Simulation summary

Task: estimate the DFT (PBEsol) result for a (001)-oriented cubic tantalum surface (Im-3m, cubic) (6.6-Å-thick slab).
Answer: surface energy σ 3.04 J/m^2
Experimentally, Ta (Im-3m) has a mean surface energy of 2.5 J/m² (solid-vapor, at the melting point).

Q: What does PET-OMat-S (machine-learned potential) give for a (100)-oriented orthorhombic Sn8ZnNi surface (C222, orthorhombic) (12.9-Å-thick slab)?
A: The surface energy σ is 0.49 J/m^2.

Task: estimate the DFT (PBEsol) result for the (100) surface of Ga2PAs (P-4m2) (17.7 Å film).
Answer: surface energy σ 0.77 J/m^2

Q: What does PET-OMat-S (machine-learned potential) give for the (100) surface of SrAgCoAs2 (P4/nmm) (4.4 Å film)?
A: The surface energy σ is 0.61 J/m^2.

Task: estimate the DFT (PBEsol) result for the (110) surface of CuInTe2 (I-42d) (4.3 Å film) (remark: doubtful: it includes the strain energy of another functional's geometry).
Answer: surface energy σ 0.40 J/m^2

Task: estimate the r2SCAN+D3(BJ) result for a (110)-oriented chalcopyrite silver gallium telluride surface (6.7-Å-thick slab) (remark: doubtful: it includes the strain energy of another functional's geometry).
Answer: surface energy σ 0.41 J/m^2

Q: What does DFT (PBE) give for a (010)-oriented monoclinic ordered GeS0.5Te0.5 surface (Cm, monoclinic) (8.1-Å-thick slab)?
A: The surface energy σ is 0.19 J/m^2.

Task: estimate the PET-MAD-S 1.6 (machine-learned potential) result for a (10-10)-oriented hexagonal NbTa2N3 surface (P-62c, hexagonal) (4.5-Å-thick slab).
Answer: surface energy σ 3.12 J/m^2

Q: What does DFT-LDA give for a (11-20)-oriented trigonal ordered In0.5Ga0.5P surface (P3m1, trigonal) (8.0-Å-thick slab) (remark: doubtful: it includes the strain energy of another functional's geometry)?
A: The surface energy σ is 0.76 J/m^2.

Q: What does PET-OMAD-S+D3(BJ) (machine-learned potential) give for a (010)-oriented orthorhombic CuK2As surface (Cmcm, orthorhombic) (11.4-Å-thick slab)?
A: The surface energy σ is 0.95 J/m^2.

Task: estimate the DFT-LDA result for a (100)-oriented orthorhombic AlGa2As2Sb surface (Pmn21, orthorhombic) (6.2-Å-thick slab) (remark: doubtful: it includes the strain energy of another functional's geometry).
Answer: surface energy σ 0.80 J/m^2

Q: What does MACE-MPA-0 (machine-learned potential) give for a (100)-oriented orthorhombic ordered Sn0.5Ge0.5O2 surface (Pmn21, orthorhombic) (9.2-Å-thick slab)?
A: The surface energy σ is 1.48 J/m^2.